DFT results

Calculations on dissolved Sn in RuSi (space group Pm-3m) (rich limits set by the pure elements or spontaneous vacancies, ignoring other compounds) with RPBE on r2SCAN geometries (remark: the same calculation in r2SCAN missed its lab check) yield an equilibrium activation energy of diffusion by Si vacancies, from its most stable site (Ru-rich) of 1.99 eV and an equilibrium activation energy of diffusion by Si vacancies, from its most stable site (Si-rich) of 2.46 eV.
With PBEsol ΔSCF on r2SCAN geometries, we obtain for the Ge(C)–Be(C) complex in cubic diamond (C) (charge 0, atom: Be with 6 C at 1.62 to 1.97 Å and 1 Ge at 1.98 Å, part of the defect) (remark: such values missed their lab check, which had only other elements; one k-point can split like atoms by about 0.3 eV) a core-level Be 1s binding-energy shift (relative to Be on C's site at charge -2) of 6.10 eV.